{"formula": "IrO2", "sg": "P42/mnm", "case": "F_O, substituted fraction x = 1/16", "xc": "r2SCAN meta-GGA", "D(E) averaged from about 0.4 eV below to about 0.4 eV above EF [states/eV per atom]": 0.475}
{"formula": "ScAuSi", "sg": "P-6m2", "case": "Ag_Au, substituted fraction x = 1/8", "xc": "DFT (PBEsol)", "D(E) averaged from about 0.4 eV below to about 0.4 eV above EF [states/eV per atom]": 0.359}
{"formula": "Zr2VRe3", "sg": "P63/mmc", "xc": "DFT (PBE)", "D(E) averaged from about 0.4 eV below to about 0.4 eV above EF [states/eV per atom]": 0.833}
{"formula": "PtNi3Ge2Si2", "sg": "Pm", "case": "Cu_Ni (site 6 of 6), 16.7% Cu doping", "xc": "r2SCAN+rVV10", "D(E) averaged from about 0.4 eV below to about 0.4 eV above EF [states/eV per atom]": 0.310}